First-principles data

At the AM05 level, an isolated sheet of ordered HfSe<sub>0.75</sub>S<sub>0.25</sub>Te (remark: doubtful: it includes the strain energy of another functional's geometry) shows an energy of mixing from HfSeTe and HfSTe as such sheets of -1.044 meV/atom.